Task: estimate the r²SCAN+rVV10 result for a loss peak (mostly the O-H stretch of OH bonded to two Al; the lower in wavenumber of 2 such) in the infrared difference spectrum (after less before, reacting groups only, field normal to the surface, 20 cm-1 line width) of the step O-H* + SiMe3Cl → O-SiMe3* + HCl on hydroxylated α-Al2O3(0001), with 15.3 bridging OH per nm² (1.4 nm² cell) (remark: not checked against measurements; the product may have lower forms).
Answer: integrated IR intensity of a single line as high as the loss peak, per cell 7.1 km/mol

Task: estimate the r²SCAN+rVV10 result for a loss peak (mostly the bend of OH bonded to Si) in the infrared difference spectrum (after less before, reacting groups only, field normal to the surface, 20 cm-1 line width) of the step O-H* + O-SiMe2(NMe2)* → (O)2SiMe2* + HNMe2 (earlier: SiMe2(NMe2)2 binds at O-H and loses NMe2 as HNMe2) on amorphous SiO2 with 4.1 OH per nm² (1.5 nm² cell) (remark: not checked against measurements; one small patch, and a learned potential made the glass; the product may have lower forms).
Answer: integrated IR intensity of a single line as high as the loss peak, per cell 140 km/mol

Q: What does r²SCAN+rVV10 give for a loss peak (mostly the antisymmetric N-H stretch of weakly hydrogen-bonded NH2 bonded to Si) in the infrared difference spectrum (after less before, reacting groups only, field normal to the surface, 20 cm-1 line width) of the step N-H* + HfCp(NMe2)3 → N-Hf(C5H5)(NMe2)2* + HNMe2 on β-Si3N4(0001) with NH2 and NH coverages of 6.0 and 6.0 nm⁻² (1.5 nm² cell) (remark: not checked against measurements; the product may have lower forms)?
A: The integrated IR intensity of a single line as high as the loss peak, per cell is 4.8 km/mol.

Q: What does r²SCAN+rVV10 give for a loss peak (mostly the Si-H stretch of SiH bonded to three Si) in the infrared difference spectrum (after less before, reacting groups only, field normal to the surface, 20 cm-1 line width) of the step BH3(g) + H* → BH2* + H2(g) (at a surface Ge atom next to Si) on H-covered Si(001)-2×1 (2.4 nm² cell) (remark: not checked against measurements; this method's intensities are noisy on Si and Ge, and weak ones by twofold or more; the product may have lower forms)?
A: The integrated IR intensity of a single line as high as the loss peak, per cell is 17 km/mol.

Task: estimate the r²SCAN+rVV10 result for a loss peak (mostly the bend of OH bonded to two Hf) in the infrared difference spectrum (after less before, reacting groups only, field normal to the surface, 20 cm-1 line width) of the step O-H* + HfCl4 → O-HfCl3* + HCl on hydroxylated (001) surface of monoclinic HfO2 with 7.6 bridging OH groups per nm² (1.1 nm² cell) (remark: not checked against measurements; the product may have lower forms).
Answer: integrated IR intensity of a single line as high as the loss peak, per cell 2.9 km/mol